{"compound": "Pca2_1 Hf0.5Zr0.5O2 (100) slab in vacuum (6 cation layers)", "system": "polar c axis, layer-by-layer Hf/Zr ordering, 2 adsorbed H2O per face per 26 Å² surface unit cell", "method": "r2SCAN on r2SCAN+rVV10 geometries", "remark": "the same calculation in r2SCAN+rVV10 missed its lab check", "surface energy γ (mean of both faces, relative to the crystal and free H2O at 0 K) [J/m²]": -0.10, "reaction energy per H2O taken up by the bare film (negative if exothermic) [eV]": -1.352}
{"compound": "a free-standing (100) film of 3 cation layers cut from monoclinic (P21/c) ZrO2", "system": "bare", "method": "r2SCAN+rVV10", "remark": "not checked against measurements", "surface energy γ (mean of both faces) [J/m²]": 2.31, "energy with respect to the bulk monoclinic (P21/c) phase [meV per cation]": 1329.9, "absolute value of the vacuum-level discontinuity across the film [eV]": 1.17}
{"compound": "vacuum-separated HfO2 (111) slab containing 5 cation layers and constructed from the monoclinic structure (space group P21/c)", "system": "2 H2O adsorbed on each surface per 49 Å² cell", "method": "r2SCAN+rVV10", "remark": "this method missed its lab check", "surface energy γ (mean of both faces, relative to the crystal and free H2O at 0 K) [J/m²]": 0.52, "reaction energy per H2O taken up by the bare film (negative if exothermic) [eV]": -1.839}